Computed values

| Formula | Space group | experimental value | Method | Remark | Result |
|---|---|---|---|---|---|
| BeGa23Nb5PO48 | Cm | - | r2SCANh | - | E$_{f}$ -2.25 eV per atom |
| Ga$_{2}$ScLu$_{3}$Sr$_{9}$O$_{18}$ | #165 | - | r2SCAN meta-GGA | - | elastic shear modulus 60 GPa; elastic modulus (E) 151 GPa |
| YInAs$_{2}$ (yttrium indium arsenide) | #156 | - | r2SCAN meta-GGA | - | magnetic moment 0.00 Bohr magnetons per atom |
| BeSiN$_{2}$ | #33 | - | r2SCAN meta-GGA | - | self-trapping energy E$_{ST}$ of a hole 0.57 eV; single-particle level of the hole polaron measured from the VBM 1.88 eV |
| LaTaC$_{2}$ (lanthanum tantalum carbide) | #62 | - | r2SCAN meta-GGA | - | computed band gap 0.00 eV |
| Ca$_{3}$LiSiS$_{3}$ | #217 | - | r2SCAN meta-GGA | - | average volume per atom 22.1 Å³/atom |
| Gd$_{12}$Ga$_{4}$O$_{23}$ (gadolinium gallium oxide) | #6 | - | r2SCAN meta-GGA | - | average volume per atom 14.2 Å³/atom |
| BaSi$_{3}$O$_{7}$ | #14 | - | HSE06 hybrid DFT | - | computed smallest direct gap 6.76 eV; computed electronic band gap E$_{g}$ with SOC included 6.66 eV; density 3.30 g/cc; decomposition energy ΔE$_{d}$ (compound minus competing phases) 23 meV per atom |
| MgBeTe$_{2}$ (magnesium beryllium telluride) | #29 | - | r2SCAN+rVV10 | - | magnetic moment 0.00 Bohr magnetons per atom |
| Ta$_{2}$MgSrBa$_{2}$O$_{9}$ (01$\bar{1}$2) surface | #164 | - | r2SCAN meta-GGA | may be polar | surface energy per unit area 1.73 J m-2 |
| PbO (lead oxide) | #63 | PbO (phase not stated): band gap = 1.9 eV (298 K) | r2SCAN+rVV10 | - | computed band gap 2.00 eV |
| Li4Ca3Si2N6 | C2/m | - | r2SCAN+rVV10 | - | E$_{f}$ -1.20 eV per atom |